With hybrid DFT (HSE06), we obtain for Er2CI2 (space group P-3m1, #164) (remark: 4f moments left out) a magnetic moment of 0.00 μB per atom.
With r²SCAN+rVV10, we obtain for NiRh2S4 (space group Fd-3m) a shear modulus of 48 GPa and a Young's modulus of 129 GPa.
With hybrid DFT (HSE06), we obtain for the beryllium lead phosphide BePbP2 (space group I-42d, #122) a computed band gap of 0.73 eV.
Calculations on CuSrSeF (space group P4/nmm, #129) with DFT (r2SCAN) yield a bulk modulus of 66 GPa.
Calculations on the barium zirconium titanium oxide Ba8Zr7TiO24 (space group Pm-3m, #221) with r²SCAN0 yield a formation energy of -3.63 eV per atom.
With DFT (r2SCAN), we obtain for the (111) facet of zirconium zinc nitride Zr3Zn3N (space group Fd-3m, #227) (remark: on the ZrZn side of (111), next to Zn and Zr) an energy of H2's fragments side by side in r2SCAN of -1.91 eV.
With r²SCAN+rVV10, we obtain for the (40-3) facet of sodium manganese chloride NaMnCl4 (space group C2/c, #15) (remark: perhaps lowered by a distortion) a surface energy of 0.21 J/m².
With r²SCAN+rVV10, we obtain for stannite-type SnHgCu2Se4 an elongation of the equilibrium shape of 1, a flatness of the equilibrium shape of 1.18, a share of the equilibrium shape on its main form of face of 31 %, a mean surface energy of the equilibrium shape of 0.50 J/m², a formation energy of a 5 nm particle of -0.224 eV per atom and a sphericity of the equilibrium shape of 0.95.
Calculations on AlCdPSe (space group R3m, #160) with DD-r²SCANH with spin-orbit coupling yield a computed band gap of 2.62 eV.
Calculations on the Hf-Ga compound HfGa (space group Fm-3m, #225) with DFT (r2SCAN) yield a computed band gap of 0.00 eV.
With a hydrogen-like model (on r²SCAN's band mass), we obtain for lanthanum incorporated on the barium sublattice (La_Ba) in rock-salt barium oxide (space group Fm-3m, #225) (remark: a hydrogen-like estimate) a defect's donor level, below the conduction-band bottom of 0.00 eV and a defect's deepest level, from the nearer band edge of 0.00 eV.
With DFT (r2SCAN), we obtain for aluminum in an interstitial position (Al_i) in barium zirconium oxide Ba3Zr2O7 (space group I4/mmm, #139) (remark: may include the filling of a band) a binding energy of one added Al atom of -5.00 eV and a voltage for one added Al atom of -1.67 V.
Calculations on the (001) facet of Zr-Cu compound Zr4Cu3 (space group I4/mmm, #139) with DFT (r2SCAN) yield an adsorption energy of whole H2O in r2SCAN of -0.97 eV.
With r²SCAN+U, we obtain for the cobalt manganese oxide CoMn2O3 (space group P-3m1, #164) a computed band gap of 2.24 eV.
Calculations on NaBa7(O2)8 (space group I4mm) with DFT (PBEsol) yield a computed band gap of 0.00 eV.
Calculations on interstitial S in Nb3SiC (space group Cmcm) with DFT (r2SCAN) (remark: with one C atom pushed out of its site) yield a volume that one added S atom takes up of 18.3 Å³.